DFT results

Formula	Method	Remark	Adsorption energy from the free atom, once it has entered or rearranged the surface [eV]
individual W adatom on the TiN(111) slab whose next-layer N sites are saturated with adsorbed NH	r²SCAN+rVV10	this method missed its lab check on metal adatoms; an idealized termination; one such structure, met by chance	-6.956
one W adatom at the A step of Zn(0001), the step with a square microfacet	r²SCAN+rVV10	this method missed its lab check on metal adatoms; probably depends on the cell's size; one such structure, met by chance	-5.867
a single Ta adatom on monolayer WS2	r²SCAN+rVV10	this method missed its lab check on metal adatoms; one such structure, met by chance	-4.930
a single Pt adatom at a B step (with a triangular microfacet) of Ag(111)	r²SCAN+rVV10	this method missed its lab check on metal adatoms; one such structure, met by chance	-5.696
lone Zr adatom on bare wurtzite ZnO(101̄0)	r²SCAN+rVV10	this method missed its lab check on metal adatoms; a lower site may have been missed; one such structure, met by chance	-7.489
isolated Ru(ads) at step B (triangular microfacet) of Pd(111)	PBEsol	the same calculation in r2SCAN+rVV10 missed its lab check on metal adatoms; the program warned about an electronic state; one such structure, met by chance	-6.396
isolated W(ads) at step B (triangular microfacet) of Mg(0001)	r²SCAN+rVV10	this method missed its lab check on metal adatoms; functionals disagree on its spin; one such structure, met by chance	-4.998
a single Cu adatom on Al(111) with Si in a quarter of its top layer	r²SCAN+rVV10	this method missed its lab check on metal adatoms; the added element's arrangement is assumed; one such structure, met by chance	-4.065